Computed values

Task: estimate the r²SCAN+rVV10//rev-vdW-DF2 result for AlCp adsorbed on Al-terminated γ-TiAl(110) (remark: the same calculation in rev-vdW-DF2 missed its lab check; the slab's lower magnetic state isn't used).
Answer: formation energy (against AlCp(g)) -2.45 eV and formation energy (against Al(s), CH4(g) and H2(g)) 5.30 eV

Task: estimate the HSE06 ΔSCF on r²SCAN+rVV10 geometries result for an O atom (bonded to C and Pt; one of 4 alike) of gaseous bis(acetylacetonato)platinum (Pt(acac)2) (isolated molecule) (remark: its lab check passed, but lacked some of these elements).
Answer: core-level O 1s binding energy (from the vacuum level, calibrated to one measured line) 537.37 eV and core-level O 1s binding-energy shift (relative to O bonded to 2 H in gaseous H2O) -2.53 eV

Q: What does r²SCAN+rVV10//rev-vdW-DF2 give for CH2CHC adspecies on the Si termination of tetragonal MoSi2(112) (remark: the same calculation in rev-vdW-DF2 missed its lab check)?
A: The formation energy (against CH4(g) and H2(g)) is 2.83 eV.

Task: estimate the DFT (r2SCAN) result for Cl substituting for Mo at the coincidence interface of tetragonal MoSi2(110) with N-terminated wurtzite AlN(000-1) (one solute atom per 0.71 nm², matched at 4:9 surface cells, rotated by 0.1°, AlN strained by -2.8% and -3.1%) (remark: this method missed its lab check; an idealized interface, with no sites tried inside the AlN; the conductor would break within itself first; the fracture surfaces are metastable).
Answer: Rice-Wang change in the work of separation per solute atom (negative if embrittling) (solute on the MoSi2 fracture surface) -5.69 eV and change in the work of separation per area (solute on the MoSi2 fracture surface) -1.29 J/m²